At the optPBE-vdW level, Sn₂AuCuCa [P2/m] (superlattice with 1/1 periodicity) shows a computed energy band gap of 0.0 eV.